Simulation summary

Calculations on Zn3NiRh2 (P-3m1, No. 164) with HSE12s yield a density of states within about 0.4 eV of the Fermi level of 0.296 states/eV per atom.